First-principles data

[MACE-MPA-0 (machine-learned potential)] InGa₂Se₄ (Pm, No. 6) (remark: doubtful: it includes the strain energy of another functional's geometry): formation energy = -0.47 eV per atom
[DFT (PBEsol)] V₂Te (C2/m, No. 12): formation energy = -0.18 eV per atom
[DFT (r2SCAN)] Y₂InGaAl₃N₇ (Cm, No. 8): formation energy = -1.18 eV per atom
[rMS-RPBEl] CrMnPt₆ (P4/mmm, No. 123): formation energy = -0.41 eV per atom